At the HISS level, RuIn3 (P42/mnm) shows a calculated min. direct gap of 1.219 eV. According to r2SCANh, phenacite-type Ge$_{3}$N$_{4}$ (15 GPa) has a calculated min. direct gap of 4.299 eV.